formula, symmetry, case, theory, remark, ΔE_sub [eV]
fcc Ir, -, "substitutional Fe dopant (Fe(Ir)), 1 out of 27", PBEsol, -, -0.26
Ti2HfCN2, P-3m1, "Mo replacing Ti (Mo(Ti)), 1 out of 8", PBE, doubtful: it includes the strain energy of another functional's geometry, 2.17